{"formula": "C interstitial near the nitrided SiO2–4H-SiC(11-20) interface", "case": "interface 2, site 7.3 Å inside 4H-SiC, bonding (1C, 2Si) at +2 and (1C, 3Si) at -2", "xc": "HSE06", "remark": "one site in one model", "spin-only total magnetic moment of the supercell, charge state +2 [Bohr magnetons]": 0.00, "d_min of the C atom (bond to C, q = +2) [angstrom]": 1.257, "Q(C) from IAO analysis, charge state +2 [e]": -0.30}